DFT-r2SCAN gives PrNiSi in P4/nmm a density of states within about 0.2 eV of the Fermi energy of 1.366 states/eV per atom, a spin polarization near the Fermi level of 60.76 % and a maximum spin magnetic moment on a single atom of 2.029 Bohr magnetons.
vdW-DF3-opt2 predicts that Ge5SiC4 in Imm2 (at 9 GPa) has a density of states within about 0.2 eV of the Fermi energy of 0.185 states/eV per atom.
DFT-PBEsol predicts that C2TaV2 in C2/c, No. 15 (on the lattice of Zr2TaC2) has a density of states within about 0.2 eV of the Fermi energy of 0.726 states/eV per atom, a spin polarization near the Fermi level of 17.98 %, a Voigt–Reuss–Hill shear modulus of 67.89 GPa, a Hill-averaged Young's modulus of 120.4 GPa, a maximum spin magnetic moment on a single atom of 0.568 Bohr magnetons and a Poisson's ratio ν_H in the Hill approximation of -0.113.
N12 gives NSnTi2 in P6_3/mmc, No. 194 (-1% biaxial strain in the (0001) plane) a density of states within about 0.2 eV of the Fermi energy of 0.779 states/eV per atom, a total energy per atom referenced to zero strain of 2.757 meV atom⁻¹ and an average in-plane stress (σ_xx + σ_yy)/2 (tensile > 0) of -2.087 GPa.